Formula & Space group & Theory & Result \\
\hline
ScAg5 & P-62m & r2SCAN & net magnetic moment μ 0.00 μ_B/atom \\
ZrCa2O4 & Pbam, No. 55 & Boltzmann equation in the hybrid HSE06 & off-diagonal share of the lattice thermal conductivity at 300 K in an HSE06 BTE calculation 5.52 %; ratio of largest to smallest principal lattice thermal conductivity at 300 K from the phonon Boltzmann equation at the HSE06 level 2.14; lattice thermal conductivity along the least conductive direction at 300 K (BTE, HSE06) 6.03 W/(m·K); HSE06 average phonon linewidth-to-frequency ratio at 300 K 2.2 %; average lattice thermal conductivity at 300 K from the Boltzmann transport equation (HSE06) 8.40 W/(m·K) \\
trisodium phosphate & Pmn21, No. 31 & r2SCAN & electronic dielectric constant 2.17; lowest zone-centre optical mode frequency 76 cm⁻¹; ω_max(Γ) with LO–TO splitting 1101 cm⁻¹; average frequency ω_avg of the polar lattice vibrations 268 cm⁻¹ \\
Sb8Te9 & R-3m, No. 166 & Boltzmann equation in r²SCAN+D4 & off-diagonal fraction κOD/κL at 300 K (BTE, r2SCAN) 19.50 %; mode-averaged phonon linewidth normalized by frequency at 300 K in r2SCAN with van der Waals corrections 3.5 % \\
CrFeTeO6 & P42nm, No. 102 & r²SCAN+U & K0 212 GPa \\
CuGeAsS & Pca21, No. 29 & r²SCAN+rVV10 & εs 14.9 \\
Cs2Sb4O11(0 0 1) surface & C2/m, No. 12 & r2SCAN & surface formation energy 0.76 J/m² \\
MgZn2-type Re2Sc & - & r2SCAN & theoretical density 13.50 g/cm3; decomposition energy ΔEd (compound minus competing phases) -176 meV per atom; crystal binding energy relative to isolated atoms 6.65 eV/atom; DOS at the Fermi level 0.65 per eV per atom \\